A neutral palladium antisite on the nickel site (Pd_Ni) in Pd3Ni (P4/mmm) (32-atom cell) was studied in HSE (remark: doubtful: the run may have ended in a false, metastable or unconverged electronic or spin state), where its net magnetic moment of the simulation cell (spin only) equals 14.86 Bohr magnetons and its maximum local spin moment equals 1.378 Bohr magnetons.

Within TASK, Al substituting for Sn in FrSnBr3 (Pm-3m) (25% Al) (remark: doubtful) is found to have a net magnetic moment of the simulation cell (spin only) of 0.478 Bohr magnetons and a maximum local spin moment of 0.122 Bohr magnetons.

Within r²SCAN, a neutral Zn vacancy in ZnGa2O4 (Imma) (28-atom cell) (remark: doubtful) is found to have a net magnetic moment of the simulation cell (spin only) of 2 Bohr magnetons.

Within rVV10, arsenic-site nickel (Ni_As) in BiAsSe3 (R3m) (1 in 7) is found to have a net magnetic moment of the simulation cell (spin only) of 1.073 Bohr magnetons and a maximum local spin moment of 0.691 Bohr magnetons.

Within HSE06+D3(BJ), neutral copper at an interstitial site (Cu_i) in ordered Hf0.5Zr0.5SnS4 (P2/m) (24-atom cell) (remark: doubtful) is found to have a net magnetic moment of the simulation cell (spin only) of 0.000 Bohr magnetons and a maximum local spin moment of 0.000 Bohr magnetons.

Titanium-site indium (In_Ti) (site 1 of 2) in HfTi2SiC4 (P3m1) (1 in 8) was studied in GGA-PBEsol (remark: doubtful: the moment doesn't fit the electron count, so bands are partly filled on this k-mesh), where its net magnetic moment of the simulation cell (spin only) equals 0.622 Bohr magnetons and its maximum local spin moment equals 0.070 Bohr magnetons.

Niobium-site calcium (Ca_Nb) (3-fold site) in Ba5Nb4O15 (P-3m1) (1 in 4) was studied in GGA-PBEsol, where its net magnetic moment of the simulation cell (spin only) equals 3 Bohr magnetons and its maximum local spin moment equals 0.586 Bohr magnetons.

Within GGA-PBEsol, the neutral oxygen vacancy (V_O) (next to 2 Nb) in TaNbO5 (Pm) (28-atom cell) (remark: doubtful: the moment doesn't fit the electron count, so bands are partly filled on this k-mesh) is found to have a net magnetic moment of the simulation cell (spin only) of 0.697 Bohr magnetons and a maximum local spin moment of 0.256 Bohr magnetons.

Within GGA-PBEsol, cobalt-site germanium (Ge_Co) in Cr2CoGaO6 (R3) (1 in 4) is found to have a net magnetic moment of the simulation cell (spin only) of 25 Bohr magnetons and a maximum local spin moment of 2.473 Bohr magnetons.

Nickel-site cadmium (Cd_Ni) in awaruite (Ni3Fe) (1 in 24) was studied in PBEsol+SOC (remark: doubtful), where its net magnetic moment of the simulation cell (spin only) equals 36.3 Bohr magnetons.

Within GGA-PBEsol, tin-site copper (Cu_Sn) in SnS2 (Fd-3m) (6.25% Cu) is found to have a net magnetic moment of the simulation cell (spin only) of 1 Bohr magnetons and a maximum local spin moment of 0.246 Bohr magnetons.

Within BLYP, Re substituting for Si in cubic CaSiO3 perovskite (Pm-3m) (1 in 8) is found to have a net magnetic moment of the simulation cell (spin only) of 3.001 Bohr magnetons and a maximum local spin moment of 2.187 Bohr magnetons.

Within HSE, the neutral thallium vacancy (V_Tl) in Tl3BO3 (P63/m) (28-atom cell) (remark: doubtful) is found to have a net magnetic moment of the simulation cell (spin only) of 0.000 Bohr magnetons and a maximum local spin moment of 0.000 Bohr magnetons.

B substituting for Ge in SnGeO4 (Cmmm) (1 in 8) was studied in r²SCAN+rVV10, where its net magnetic moment of the simulation cell (spin only) equals 1 Bohr magnetons and its maximum local spin moment equals 0.362 Bohr magnetons.

Within r²SCAN+D3(BJ), the neutral potassium vacancy (V_K) (14-fold site) in K2LiBO3 (C2) (28-atom cell) is found to have a net magnetic moment of the simulation cell (spin only) of 1 Bohr magnetons and a maximum local spin moment of 0.129 Bohr magnetons.

Arsenic-site silicon (Si_As) (site 1 of 2) in Zn2Sn2NAs3 (C2) (1 in 12) was studied in r²SCAN+D3(BJ)-ATM, where its net magnetic moment of the simulation cell (spin only) equals 0.964 Bohr magnetons and its maximum local spin moment equals 0.237 Bohr magnetons.

Within r²SCAN, the neutral gallium vacancy (V_Ga) (site 4 of 5) in ordered Ga3.5Al0.5N3P (Pm) (32-atom cell) (remark: doubtful: the moment doesn't fit the electron count, so bands are partly filled on this k-mesh) is found to have a net magnetic moment of the simulation cell (spin only) of 1.148 Bohr magnetons and a maximum local spin moment of 0.293 Bohr magnetons.

Within r²SCAN+rVV10, a neutral Sb interstitial in CsKAgSb (P21/m) (32-atom cell) is found to have a net magnetic moment of the simulation cell (spin only) of 1 Bohr magnetons and a maximum local spin moment of 0.205 Bohr magnetons.

Within r²SCAN, the neutral sulfur vacancy (V_S) (next to 1 Ta and 2 Zr) in ZrTa2MoS8 (Pmm2) (24-atom cell) is found to have a net magnetic moment of the simulation cell (spin only) of 0.033 Bohr magnetons and a maximum local spin moment of 0.278 Bohr magnetons.

Tantalum-site sodium (Na_Ta) in ZnTa2O6 (P42/mnm) (1 in 8) was studied in r²SCAN, where its net magnetic moment of the simulation cell (spin only) equals 4 Bohr magnetons and its maximum local spin moment equals 0.952 Bohr magnetons.

Within BLYP, the neutral scandium vacancy (V_Sc) in a sheet of ScInS3 (20-atom cell) is found to have a net magnetic moment of the simulation cell (spin only) of 1 Bohr magnetons.

Within BEEF-vdW, tin-site cobalt (Co_Sn) in ilmenite ZnSnO3 (1 in 8) is found to have a net magnetic moment of the simulation cell (spin only) of 0.998 Bohr magnetons and a maximum local spin moment of 0.769 Bohr magnetons.

Within revM06, tin-site chromium (Cr_Sn) (site 1 of 2) in ZrSn3Se8 (P-1) (1 in 6) (remark: doubtful: the moment doesn't fit the electron count, so bands are partly filled on this k-mesh) is found to have a net magnetic moment of the simulation cell (spin only) of 3 Bohr magnetons and a maximum local spin moment of 3.344 Bohr magnetons.

Chlorine-site selenium (Se_Cl) in Ba2H2O2ClI (P3m1) (1 in 4) was studied in GGA-PBEsol, where its net magnetic moment of the simulation cell (spin only) equals 0.975 Bohr magnetons and its maximum local spin moment equals 0.386 Bohr magnetons.